{"formula": "InAlSe3", "sg": "R-3c", "xc": "mBJ", "theoretical band gap [eV]": 0.44}
{"formula": "delafossite AgNiO2", "sg": "R-3m", "xc": "DFT-PBE", "net moment [μB per atom]": 0.24}
{"formula": "VSSe", "case": "nanosheet", "xc": "WC", "density of states within about 0.2 eV of the Fermi level [states/eV per atom]": 0.565, "spin polarisation near the Fermi level [%]": -9.48, "largest spin moment on one atom [μB]": 0.658}
{"formula": "hexagonal ThSi", "sg": "P63/mmc", "case": "+1.5% uniaxial strain along [0001]", "xc": "DFT-r2SCAN", "remark": "without LO-TO splitting", "top optical phonon [cm⁻¹]": 257}